Simulation summary

α-UH2O4, Pu dopant on a U site (PuU), site fraction 1/8
functional: DFT-r2SCAN
calculated HOMO-LUMO gap: 1.372 eV

In7PAs4Sb2 (space group No. 160)
functional: DFT-HSE06
calculated HOMO-LUMO gap: 0.086 eV

Y5Sc3Sb8 (space group No. 166), neutral Y monovacancy (VY) (site 2 of 3), supercell of 32 atoms
functional: MS-PBEl
calculated HOMO-LUMO gap: 0.000 eV

W2Mo2S5Te3 (space group No. 156), neutral S-on-Te antisite defect (STe) (site 2 of 3), supercell of 48 atoms
functional: OFR2
calculated HOMO-LUMO gap: 0.126 eV

Ga4Al2N3P3 (space group No. 3), Zn dopant on an Al site (ZnAl) (site 1 of 2), site fraction 1/8
functional: r²SCAN-L
calculated HOMO-LUMO gap: 0.000 eV

3R β-CuCNS (space group No. 160), vanadium dopant on a Cu site, V doping level: 6.25%
functional: DFT-HSE06
calculated HOMO-LUMO gap: 1.698 eV
total magnetization of the cell: 4 Bohr magnetons
largest atomic spin magnetic moment: 2.889 Bohr magnetons

In2Ga2PSb3 (space group No. 8)
functional: DFT (LDA)
calculated HOMO-LUMO gap: 0.000 eV

ordered PbSe0.5Te0.5 (space group No. 10), Sb dopant on a Se site (SbSe) (site 2 of 2), site fraction 1/6
functional: TPSS
calculated HOMO-LUMO gap: 0.000 eV

β-As2Te3 (space group R-3m), Si substituting for As, 1 in 14
functional: HSE06+D3(BJ)
calculated HOMO-LUMO gap: 0.000 eV

Ruddlesden–Popper NaNdTiO4 (space group No. 129)
functional: B3PW91
calculated HOMO-LUMO gap: 4.123 eV
largest atomic spin magnetic moment: 2.824 Bohr magnetons

Ga6P3AsSb2 (space group No. 156), Sn dopant on a Sb site (SnSb) (site 2 of 2), site fraction 1/6
functional: DFT-HSE06
calculated HOMO-LUMO gap: 0.000 eV

TiPdPb (space group No. 216), Ga dopant on a Pb site (GaPb), site fraction 1/8
functional: DD-r²SCANH
calculated HOMO-LUMO gap: 0.000 eV

IrGeP (space group Pmn21)
functional: optB88-vdW
calculated HOMO-LUMO gap: 0.072 eV

InAl5P3Sb3 (space group No. 156), neutral Sb monovacancy (VSb) (site 1 of 3), supercell of 48 atoms
functional: HISS
calculated HOMO-LUMO gap: 0.000 eV

HCuTlSeO5 (space group P21/m), Al substituting for Tl, 1 in 4
functional: HISS
remark: not the ground state
calculated HOMO-LUMO gap: 2.159 eV
total magnetization of the cell: 2 Bohr magnetons
largest atomic spin magnetic moment: 0.796 Bohr magnetons

LaAgSb (space group No. 194), Ge dopant on a Sb site (GeSb), site fraction 1/12
functional: DFT-HSE06
calculated HOMO-LUMO gap: 0.000 eV